Simulation summary

| Compound | Symmetry | Case | Functional | Remark | Surface energy per unit area [J/m²] |
|---|---|---|---|---|---|
| high-temperature clinoenstatite (magnesium metasilicate) | - | (0 0 1) slab, 7.4 Å film | DFT-LDA | doubtful: it includes the strain energy of another functional's geometry | 1.46 |
| (1 1 0) AgCu<sub>2</sub>Al<sub>3</sub> surface | P2/m | 9.5 Å film | PET-OMAD-S (machine-learned potential) | - | 1.05 |